Sr3Te2O9 (space group R-3c) by LDA -> cell volume per atom 13 A^3/atom
ordered SnS₀.₄Se₀.₆ (space group C2/m, monoclinic) by r2SCAN -> cell volume per atom 26 A^3/atom